With DFT (PBE), we obtain for HfTa₂NbN₄ (space group No. 65) (pressure: 6 GPa) a calculated Eg of 0.00 eV.
Calculations on LiRh (space group P-6m2) (-2% biaxial strain in the (0001) plane) with DFT (PBEsol) yield a mean magnitude of the group velocity on the Fermi surface of 4.706 10⁵ m/s, a ΔE vs. the undeformed cell of 15.19 meV per atom and an average in-plane normal stress (+ tensile, − compressive) of -9.644 GPa.
Calculations on GeSiC2 (space group P63mc) with PET-OMat-S+D3(BJ) (machine-learned potential) yield a volume per atom of 11.1 Å3/atom.
Calculations on SnSi₂Ge₃ (space group No. 119) ((001) biaxial strain, ε = +3%) with DFT-LDA (remark: doubtful) yield a ΔE vs. the undeformed cell of 16.17 meV per atom.